Calculated properties

| Crystal | Symmetry | Functional | Intensity reflection coefficient at 450 nm [%] | Intensity reflection coefficient at 550 nm [%] | Intensity reflection coefficient at 633 nm [%] | Intensity reflection coefficient at 650 nm [%] |
|---|---|---|---|---|---|---|
| Y2Ni2Ir | C2/c | r2SCAN meta-GGA | 55 | 57 | 57 | 57 |
| Ca2Ir3PtSi4 | P-4m2 | r2SCAN meta-GGA | 45 | 55 | 64 | 64 |